Simulation summary

* NbW3 in Fm-3m: PBEsol density of electronic states g(E) within roughly 0.2 eV on either side of the Fermi level 0.401 states/eV per atom, average v$_{F}$ 8.011 10⁵ m/s, G$_{Hill}$ 130.1 GPa, Young's modulus (Voigt–Reuss–Hill average) 339.1 GPa, elastic modulus C$_{11}$ 494.1 GPa, elastic modulus C$_{12}$ 184.7 GPa
* hexagonal SmCuSi in P6$_{3}$/mmc, #194: PBEsol density of electronic states g(E) within roughly 0.2 eV on either side of the Fermi level 3.112 states/eV per atom, DOS spin polarization near E$_{F}$ 86.71 %, maximum spin magnetic moment on a single atom 5.300 μB
* TiTa2Te4 in C2/m, (110) surface, 10.4 Å film: r²SCAN density of electronic states g(E) within roughly 0.2 eV on either side of the Fermi level 0.283 states/eV per atom, DOS spin polarization near E$_{F}$ 56.51 %, maximum spin magnetic moment on a single atom 1.251 μB
* Al (aluminum), (10-11) thin film, about 11 Å thick, with In for the outermost Al: r²SCAN density of electronic states g(E) within roughly 0.2 eV on either side of the Fermi level 0.460 states/eV per atom
* tetragonal NiAu$_{4}$Zn$_{3}$(110) slab in P4/mmm, #123, 11.1 Å film: SOGGA density of electronic states g(E) within roughly 0.2 eV on either side of the Fermi level 0.401 states/eV per atom
* Sc3Ir2In3, (10-10) film, about 13 Å thick (on the ordered crystal's own axes), with Hf for the outermost Sc: r²SCAN density of electronic states g(E) within roughly 0.2 eV on either side of the Fermi level 0.673 states/eV per atom
* tetragonal LaMnSi(100) slab in P4/nmm, #129, 10.0 Å film: rev-vdW-DF2 density of electronic states g(E) within roughly 0.2 eV on either side of the Fermi level 0.815 states/eV per atom, DOS spin polarization near E$_{F}$ -14.23 %, maximum spin magnetic moment on a single atom 2.063 μB
* trigonal BaSrAg$_{2}$Zn$_{2}$(11-20) slab in P-3m1, #164, 6.9 Å film: HSE06 (remark: doubtful) density of electronic states g(E) within roughly 0.2 eV on either side of the Fermi level 0.538 states/eV per atom